[r2SCAN meta-GGA] HfVSi₂O₇ (space group C2): largest atomic spin magnetic moment = 2.403 Bohr magnetons
[r2SCAN+rVV10] CaGa₄O₇ (space group C2/c), Mo_{Ga} defect (site 2 of 2), substitution level 1/16 (remark: doubtful: differences from other cells or methods may come from unequal k-meshes, smearings or other settings): largest atomic spin magnetic moment = 0.648 Bohr magnetons
[HSE06 hybrid DFT] MgNi₂AsO₆ (space group R3): largest atomic spin magnetic moment = 1.609 Bohr magnetons
[MS-B86bl] ZnMnAsO (space group P4/nmm): largest atomic spin magnetic moment = 4.085 Bohr magnetons
[HSE06 hybrid DFT] Sr₂MnO₃Cl (space group P4/nmm), (100)-oriented surface, thickness t = 9.6 Å: largest atomic spin magnetic moment = 3.503 Bohr magnetons
[r2SCAN meta-GGA] NbMoHf₂O₈ (space group C222): largest atomic spin magnetic moment = 2.401 Bohr magnetons
[DFT (PBEsol)] Ba₂V₃O₉ (space group P2₁): largest atomic spin magnetic moment = 0.713 Bohr magnetons
[r2SCAN meta-GGA] BaLu₂NiO₅ (space group Immm): largest atomic spin magnetic moment = 1.642 Bohr magnetons
[optB88-vdW] LaYS₃ (space group P2₁/m), As_{S} defect (5-fold site), substitution level 1/24 (remark: doubtful: differences from other cells or methods may come from unequal k-meshes, smearings or other settings): largest atomic spin magnetic moment = 0.273 Bohr magnetons
[r2SCANh] Fr₂MgH₄ (space group I4/mmm), neutral Hᵢ defect, 35-atom supercell (remark: doubtful: differences from other cells or methods may come from unequal k-meshes, smearings or other settings): largest atomic spin magnetic moment = 0.355 Bohr magnetons
[HSE06 hybrid DFT] Hf₂WTiO₈ (space group C2), S_{O} defect (next to 2 Hf and 1 W), substitution level 1/24 (remark: doubtful: the cells may differ in a second way, such as a distortion that only some of them made, so their differences needn't come from the stated change): largest atomic spin magnetic moment = 1.085 Bohr magnetons
[TM] Na₂H₄NiSe₂O₁₀ (space group P1̄): largest atomic spin magnetic moment = 1.678 Bohr magnetons
[WC] VGeO4 (space group I41md): largest atomic spin magnetic moment = 0.862 Bohr magnetons
[PBEsol+SOC] BaSrCuSi2O7 (space group P21): largest atomic spin magnetic moment = 0.611 Bohr magnetons, maximum absolute local orbital moment = 0.064 Bohr magnetons
[r2SCAN+D3(BJ)-ATM] FrVTe₂ (space group C2/c): largest atomic spin magnetic moment = 2.099 Bohr magnetons
[r2SCAN+rVV10] orthorhombic CuGeO₃ (remark: not the ground state): largest atomic spin magnetic moment = 0.713 Bohr magnetons
[HISS] AgCo₂NiF₈, (010)-oriented film, thickness t ≈ 10 Å (ordered-cell indices), Cl substitution at the outermost F sites: largest atomic spin magnetic moment = 2.963 Bohr magnetons
[r2SCAN+rVV10] ilmenite NiTiO3 (space group R-3) (remark: not the ground state): largest atomic spin magnetic moment = 1.668 Bohr magnetons [measured: ordered moment = 2.3 μB (for Ni, neutron diffraction)]
[DFT (PBEsol)] Ag4Fe2Sn2Se7S (space group Pm) (remark: not the ground state): largest atomic spin magnetic moment = 3.125 Bohr magnetons, mixing energy relative to Ag₂FeSnSe₄ and Ag₂FeSnS₄ in the Pmn21 structure = -0.240 meV per atom
[r2SCAN meta-GGA] Cs₃CoH₆ (space group Fm3̄m), neutral V_{Cs} defect (6-fold site), 30-atom supercell: largest atomic spin magnetic moment = 0.624 Bohr magnetons
[r2SCAN meta-GGA] Co₂Ge₃O₈ (space group C2/m): largest atomic spin magnetic moment = 2.591 Bohr magnetons
[HISS] NiTeO4 (space group Imma) (remark: not the ground state): largest atomic spin magnetic moment = 1.764 Bohr magnetons
[DFT (PBEsol)] VSe (space group Cmcm): largest atomic spin magnetic moment = 2.068 Bohr magnetons
[HISS] ZrFeCo₄ (space group F4̄3m): largest atomic spin magnetic moment = 3.351 Bohr magnetons